Calculated properties

LiSrBi (Pnma), holes; r²SCAN + SOC (remark: The undoped crystal's own electrons and holes change the coefficient by 10 μV/K or more up to 10¹⁸ per cm³ at 600 K and up to 10¹⁹ at 900 K, and the second set's often at heavier doping and lower temperature too. Those values hang on the gap, and on giving electrons and holes the same relaxation time. r2SCAN usually makes a gap too narrow. HSE06 gives these bands a gap of 0.50 eV); highest power factor normalised by the relaxation time at room temperature with a Seebeck coefficient of magnitude no less than 100 microvolts per K 2.8 ×10¹⁰ W/(m K² s)